We ran GGA-PBEsol on Ag substituting for Ti at the (113) twin boundary in C54 TiSi2 (1.4 solute atoms per nm², with a the shortest axis and c the longest) (remark: not checked against measurements) and found that its segregation energy from the same sort of site in bulk TiSi2 (negative if bound) (most stable site) is -1.52 eV.